{"formula": "orthorhombic BaSr2LaRuZnO8", "sg": "Amm2", "xc": "DFT-PBEsol", "mean electron effective mass [m_e]": 1.74}
{"formula": "monoclinic Sr6GeN2", "sg": "C2/m", "case": "(110) slab, 9.5 Å thin film", "xc": "hybrid DFT (HSE06)", "calculated band gap [eV]": 0.0}
{"formula": "C15 NbCr2", "case": "substitutional Cd impurity at the Nb site (Cd_{Nb}), 1/8 substitution", "xc": "HSEsol", "density of states within about 0.4 eV of the Fermi level [states/eV per atom]": 0.523}
{"formula": "orthorhombic Ag4Au4Sn", "sg": "Imm2", "xc": "SCAN", "density of states within about 0.4 eV of the Fermi level [states/eV per atom]": 0.275}
{"formula": "trigonal Rb2KTa2NbO9", "sg": "P3m1", "xc": "DFT (r2SCAN)", "shear modulus (Hill average) [GPa]": 32.57, "Young's modulus (Hill average) [GPa]": 90.11, "elastic constant C11 [GPa]": 249.2, "elastic constant C12 [GPa]": 92.50, "elastic constant C13 [GPa]": 56.17, "elastic constant C33 [GPa]": 252.8}
{"formula": "tetragonal Sc2Mn2CSi2", "sg": "I4/mmm", "case": "(100) slab, 5.7 Å thin film", "xc": "hybrid DFT (HSE06)", "net magnetic moment [μB/atom]": 1.1}
{"formula": "orthorhombic La2Pd4Ga3Al", "sg": "C222", "case": "substitutional Cu impurity at the Pd site (Cu_{Pd}) (site 1 of 3), 1/12 substitution", "xc": "DFT (r2SCAN)", "lattice constant a [Å]": 6.195, "lattice constant b [Å]": 6.235, "lattice constant c [Å]": 10.11, "mean distance from the doped site to its 4 nearest neighbours [Å]": 2.443, "change in volume per atom [%]": -0.485}
{"formula": "trigonal Hf5SSe9", "sg": "P3m1", "case": "neutral Se-on-S antisite (Se_{S}), 60-atom host supercell", "xc": "r2SCAN+D3(BJ)", "calculated widest gap near the Fermi level [eV]": 0.767, "calculated gap between filled and empty levels [eV]": 0.767}
{"formula": "Sr2CoOsO6", "sg": "I4/m", "case": "(100) surface, 8.2 Å film", "xc": "SOGGA", "density of states within about 0.2 eV of the Fermi level [states/eV per atom]": 0.894, "spin polarisation near the Fermi level [%]": -5.58, "largest spin moment on one atom [μB]": 2.526}
{"formula": "hexagonal Ca3PdIn3Ge2", "sg": "P-62m", "case": "(10-10) slab, 6.3 Å thin film", "xc": "optB88-vdW", "work function [eV]": 3.5}
{"formula": "cubic SnAu", "sg": "Pm-3m", "case": "(110) slab, 9.9 Å thin film", "xc": "DFT (r2SCAN)", "mean distance to the nearest neighbour [Å]": 2.956, "distance between the film's outermost nuclei [Å]": 7.442, "shortest distance between two atoms [Å]": 2.926}
{"formula": "orthorhombic Y2IrRh3Ge4", "sg": "C222", "xc": "rev-vdW-DF2", "density of states within about 0.4 eV of the Fermi level [states/eV per atom]": 0.451}